single adatom of Co on Mo(110) with one quarter of its top-layer sites taken by Au by r²SCAN+rVV10 (remark: functionals disagree on its spin; the added element's arrangement is assumed) -> ΔE_ex (exchange with a surface atom) -0.770 eV